r2SCAN shifted to the HSE06 gap gives LaP<sub>3</sub>O<sub>9</sub> (C222<sub>1</sub>, orthorhombic) an E<sub>onset</sub> (direct absorption, α = 1/μm) of 7.70 eV, a calculated excess of the optical onset over the energy gap of 0.19 eV, an E<sub>onset</sub> (direct absorption, α = 10/μm) of 8.22 eV, a direct absorption coefficient at 589 nm of 0.00 per μm and an ideal solar cell efficiency η (thickness L = 0.5 μm, direct absorption) of 0.0 %.
r2SCAN with spin–orbit coupling gives C5H5AlBr3N (P21/c) a valence-band spin splitting Δ<sub>v</sub> of 0.00 meV, a valence-band spin-splitting coefficient α of 0.00 eV Å, a spin-orbit-induced spin splitting in the conduction band of 0.00 meV and a SOC-induced spin-splitting parameter α (conduction band) of 0.00 eV Å.
r2SCAN+U gives RbU3O9 (Cmmm) a m<sub>e</sub>*[100] of 16 m_0 and an electron effective mass along c of 24 m_0.
DFT (r2SCAN) gives InNb<sub>4</sub>C<sub>3</sub> (P6<sub>3</sub>/mmc, hexagonal) a product of resistivity and electron mean free path along the least favourable axis of 53.1 ×10⁻¹⁶ Ω m².
r2SCAN+rVV10 predicts that pyrite-type MgTe<sub>2</sub> has a Te 5s orbital occupancy per atom of 1.9, a centre of gravity of the occupied Te 5s states with respect to the top of the valence band of -10.87 eV, a Te 5p orbital occupancy per atom of 4.7 and a centre of gravity of the occupied Te 5p states with respect to the top of the valence band of -2.42 eV.
DFT (r2SCAN) gives ScPrSi (I4/mmm, tetragonal) (remark: 4f levels left out) a calculated E<sub>g</sub> of 0.00 eV.
DFT (r2SCAN) predicts that CaRhZn4 (Pmma) has a formation enthalpy of -0.33 eV per atom.
r2SCAN+U gives NpAg<sub>3</sub>Cl<sub>7</sub> (Cm, monoclinic) an abs(m<sub>spin</sub>) on Np (SOC) of 2.75 μB.